With HSE06, we obtain for potassium at the aluminum position in wurtzite AlN (charge -1, spin 1/2, about Cs symmetry, nucleus: Al with 4 N at 1.87 to 1.91 Å, 1.91 Å from the atom with the most spin) (remark: the isotropic part lacks core polarization) an a_iso(²⁷Al) of -21.9 MHz and a ²⁷Al anisotropic hyperfine constant b (A∥ = a + 2b) of 0.81 MHz.

With r2SCAN on HSE06 geometries, we obtain for Hf on Al's site next to a vacancy of Al in θ-Al2O3 (C2/m) (charge +1, spin 3/2, on the Al site with 4 O at a mean 1.77 Å and the Al site with 4 O at a mean 1.77 Å, about Cs symmetry, nucleus: Al with 6 O at 1.81 to 2.01 Å, 3.51 Å from the atom with the most spin) (remark: the ground state is unsure; the isotropic part lacks core polarization) an a_iso(²⁷Al) of -7.56 MHz and a ²⁷Al anisotropic hyperfine constant b (A∥ = a + 2b) of 0.41 MHz.